With r2SCAN meta-GGA, we obtain for GaPdLu (Pnma, no. 62) an interband ε2 at 3 eV of 9.2 and an interband ε2 at 5 eV of 7.6.

Calculations on Sc12Pt6Bi (Im-3) with r2SCAN meta-GGA yield an unscreened Drude plasma energy of 1.63 eV, a position of the lowest plasmon resonance of 12.68 eV, a solar absorptivity of the opaque material of 46 %, a luminous transmittance of a 10 nm thick film of 26 % and an interband ε2 averaged over 800–2500 nm of 35.

With r2SCAN meta-GGA, we obtain for CrMoW4 (P4/mmm, no. 123) a Vzz(Mo) of 2.82 ×10²¹ V/m², an electric field gradient asymmetry η at the molybdenum nucleus of 0.00, a Mo quadrupolar coupling magnitude of 1.50 MHz, a max. NQR freq. (Mo) of 0.450 MHz, a Vzz(Cr) of -1.07 ×10²¹ V/m² and an electric field gradient asymmetry η at the chromium nucleus of 0.00.

With r2SCAN meta-GGA, we obtain for BaBON (P2_1/c, no. 14) a second-order elastic constant C44 of 31.7 GPa, a second-order elastic constant C55 of 31.3 GPa, a second-order elastic constant C66 of 34.5 GPa, a second-order elastic constant C15 of -12.1 GPa, a second-order elastic constant C25 of -10.1 GPa and a second-order elastic constant C35 of -15.1 GPa.